First-principles data

r2SCAN meta-GGA gives an ordered substitutional alloy with Ir occupying 1/8 of the Ti sites in TiN [Fm-3m] (neutral Ti7IrN8 cell of symmetry Fm-3m, in tension along [100], other stresses relaxed) a bond distance r_Ir–N (bond with the largest elongation, ε_tensile = 25%) of 3.065 Å and a bond distance r_Ir–N (bond with the largest elongation, ε_tensile = 27.5%) of 3.124 Å.